Computed values

r2SCAN+U predicts that the (001) surface plane of NiTi₂O₅ (space group Cmcm) (top layer a half-occupied layer of NiO, then O) has a sphere-integrated magnetisation of the outermost nickel atoms of 1.62 Bohr magnetons.